DFT results

Si₂H₆ on an unpassivated rutile TiO₂(110) surface, coverage 0.87 per nm², intact / r2SCAN+rVV10 (remark: at best metastable, as a reacted form is lower in r2SCAN+rVV10) / adsorbate-induced shift of the vacuum level -0.58 eV